[r²SCAN+rVV10] Rb₂CeThSe₄ (P2/m): abs(m_spin) on Ce (SOC) = 1.13 Bohr magnetons
[r²SCAN] Li₄P₃ (Pnma): width of the photon-energy range with hyperbolic dispersion = 1.06 eV, average interband dielectric loss factor ε″ over the 800–2500 nm band = 2.2
[r²SCAN] SmAg2Ge2 (I4/mmm): shear modulus = 46.4 GPa, modulus of elasticity in tension = 119 GPa, Poisson's ratio = 0.29, D_calc = 8.51 g cm⁻³, bulk modulus −V(∂P/∂V) = 92.6 GPa, elastic anisotropy (universal index) = 0.11
[r²SCAN] MgAg₅ (Cmmm): formation enthalpy = -0.09 eV atom⁻¹